DFT results

* low-density amorphous structure of InGaZnO4 at 5.53 grams per cubic centimetre, O atom (bonded to 1 In, 1 Ga and 2 Zn; 2.92 Å from the defect) at an O vacancy holding one H (charge -1; as H on metal; the missing O was bonded to 3 In and 1 Zn; nearest metals In at 1.7 Å, Zn at 2.0 Å, In at 2.5 Å, In at 2.7 Å and In at 2.8 Å): HSE06 on r²SCAN geometries (remark: such values missed their lab check; a learned potential made the glass; it may ionize in a larger cell; metals trap two of the electrons, and in HSE06 such forms are almost never as stable as charge +1) electric quadrupole coupling constant C_Q of the O-17 nucleus -3.53 MHz